Q: What does r²SCAN with hybrid band edges give for amorphous Al$_{0.9}$In$_{0.1}$O$_{1.5}$ on top of GaN (remark: a learned potential made the glass)?
A: The valence band discontinuity (hole barrier) is 1.54 eV.